Computed values

compound & system & method & remark & mean abs(C_Q) of ¹⁷O bonded to 1 In and 2 Zn (11 sites) [MHz] \\
\hline
amorphous form of InGaZnO$_{4}$ & hydroxyl's O at interstitial H (charge +1) & LAK on r2SCAN geometries & such values missed their lab check; a learned potential made the glass; some sites aren't minima in HSE06; some sites include a lasting rearrangement of the glass & 5.44 \\